{"compound": "SnPbAg2Cl6", "space_group": "R3, rhombohedral", "system": "neutral silver vacancy defect (site 1 of 2), 30-atom cell, from the pure elements", "method": "DFT-PBEsol", "formation energy [eV]": 0.50}
{"compound": "VTa2O6", "space_group": "P4_2/mnm, tetragonal", "system": "vanadium-site hafnium, 1 in 4", "method": "PBEsol+DMFT", "remark": "not the ground state", "largest lasting moment of a d shell in the paramagnet [μB]": 2.888, "largest instantaneous moment of a d shell [μB]": 3.008}
{"compound": "WTa4C2N3", "space_group": "Cm, monoclinic", "method": "r2SCAN+D3(BJ)-ATM", "density of states within about 0.4 eV of the Fermi level [states/eV per atom]": 0.317}
{"compound": "MnBaN3", "space_group": "Cmcm, orthorhombic", "method": "MACE-MPA-0 (machine-learned potential)", "remark": "doubtful: the cell is unstable against strain in DFT", "shear modulus (Hill average) [GPa]": 29.38, "Young's modulus (Hill average) [GPa]": 77.73, "Poisson's ratio (Hill average)": 0.323, "longitudinal speed of sound in a polycrystal [km/s]": 4.719, "transverse speed of sound in a polycrystal [km/s]": 2.414, "elastic Debye temperature [K]": 323.4}
{"compound": "RuLaBa2O6", "space_group": "P-1, triclinic", "system": "barium-site yttrium, 1 in 6", "method": "DFT-r2SCAN", "remark": "not the ground state", "substitution energy [eV]": -0.68}
{"compound": "Na4KI5", "space_group": "I4/mmm, tetragonal", "system": "(110) facet, 9.8 Å film", "method": "DFT-r2SCAN", "ionization energy [eV]": 6.11}
{"compound": "CaMgYZn", "system": "(110) film, about 10 Å thick, with Sc for the outermost Ca", "method": "DFT-PBEsol", "mean distance to the nearest neighbour [Å]": 2.976, "height between the outermost atoms [Å]": 7.482, "distance from a replaced site to the nearest atom of the rest of the film [Å]": 2.782}
{"compound": "AlAgTeSe", "space_group": "I2_12_12_1, orthorhombic", "method": "DFT-PBEsol", "electron effective mass [electron masses]": 0.11}